Simulation summary

Q: What does r2SCAN molecular dynamics give for the recoil ejection of S from the surface of monoclinic HfO2 (-111) surface, originally unterminated, in which S replaces O at 3.1 per square nanometre (outermost S atom with 2 S-Hf bonds to the surface, 7.964 eV recoil along the outward surface normal, 1.31 nm² cell, 0 K, single trajectory)?
A: The force on sulfur directed back towards the surface at 7.99 fs is 3.80 eV/Å, the force on sulfur directed back towards the surface at 17.16 fs is 3.89 eV/Å, the force on sulfur directed back towards the surface at 26.46 fs is 3.16 eV/Å, the force on sulfur directed back towards the surface at 40.28 fs is 1.41 eV/Å, the force on sulfur directed back towards the surface at 56.77 fs is 0.87 eV/Å and the force on sulfur directed back towards the surface at 74.75 fs is 0.58 eV/Å.